Calculated properties

[r2SCAN meta-GGA] ordered ZnS0.5Te0.5 (P3m1, trigonal), +3% axial strain along [0001] at fixed cross-section: mean nearest-neighbour (NN) spacing = 2.444 Å, shortest S–neighbor distance in the first coordination shell = 2.364 Å, largest S–ligand distance in the first coordination shell = 2.454 Å